Computed values

Task: estimate the GGA-PBEsol result for VNiSi (space group P63/mmc).
Answer: incompressibility 219 GPa

Q: What does LDA+U give for Ba2MnTeO6 (space group Fm-3m) (remark: not the ground state)?
A: The magnetic moment per atom is 0.50 μB/atom.